* monoclinic BiTlO2 in C2/c: r2SCAN+rVV10 CB effective mass me* at 11° from the a* direction 0.24 m_e, me* (11° from [001]) 0.38 m_e, me* along b 0.45 m_e
* Heusler InAg2Sm: r²SCAN wavelength of the reflectance dip 400 nm, R_min at the reflectivity dip 44 %